a-HfO$_{2}$ (6.7 OH/nm²), surface Hf atom (bonded to 6 O, and to S of the adsorbate; 3.3 Å below the adsorbate-free surface's top heavy atom) beside intact adsorbed HexSH, adsorbed at a surface density of 0.84 × 10¹⁴ per cm² by r2SCAN+rVV10 (remark: one small patch, and a learned potential made the glass) → Hf-O bond length (min) 1.99 angstrom, maximum Hf–O bond length 2.26 angstrom, surface–adsorbate Hf–S bond length 2.95 angstrom